Calculated properties

Im-3m Na(110) on Cmcm ScGe2(021) by r2SCAN+rVV10 => work of separation 1.32 J/m², shortest nearest-neighbor distance across the interface 2.87 Å, contact potential difference Φ(Na) − Φ(ScGe$_{2}$) -1.76 eV
Im$\bar{3}$m Na(110)/C2/m Pt$_{3}$Si(11$\bar{1}$) interface, lattice match 3 by r2SCAN+rVV10 => work of separation 1.80 J/m², shortest nearest-neighbor distance across the interface 2.74 Å, contact potential difference Φ(Na) − Φ(Pt$_{3}$Si) -2.47 eV
R3m GeTe(11$\bar{2}$0)/I4/mmm Cs$_{2}$HgO$_{2}$(001) interface by r2SCAN+rVV10 => work of separation 0.451 J/m², shortest nearest-neighbor distance across the interface 1.82 Å, interface dipole (ID) 2.93 eV
HfSi$_{2}$/InAlP$_{2}$(001) stack by r2SCAN with HSE06 band edges (remark: this method failed a lab check: a barrier's change between two contacts on one III–V crystal; this method failed a lab check: a barrier's change between two nitrides or other such compounds on Si or Ge) => E$_{c}$ − E$_{F}$ at the interface 1.15 eV, E$_{F}$ − E$_{v}$ at the interface 1.08 eV
CsCl-type MnNi by DFT (r2SCAN) => shear modulus 70 GPa, Young's modulus (Y) 183 GPa
monolayer MoSe2 on Ta2Se by r2SCAN+rVV10 with HSE06 band edges (remark: this method failed a lab check: a barrier's change between two contacts, against spectra) => E$_{c}$ − E$_{F}$ at the interface 0.275 eV, E$_{F}$ − E$_{v}$ at the interface 1.53 eV
Fm$\bar{3}$m PbSe(110) deposited on I4/mcm Ba$_{3}$SiO$_{5}$(112) by r2SCAN+rVV10 with HSE06 band edges => valence band offset ΔE$_{v}$ (positive if lower in Ba$_{3}$SiO$_{5}$) 0.192 eV, conduction band offset ΔE$_{c}$ (positive if lower in Ba$_{3}$SiO$_{5}$) -4.44 eV
ZrSSe/HfSe$_{2}$ bilayer by r2SCAN+rVV10 with HSE06 band edges (remark: this method failed a lab check: barrier for holes) => valence band offset ΔE$_{v}$ (positive if lower in ZrSSe) 0.433 eV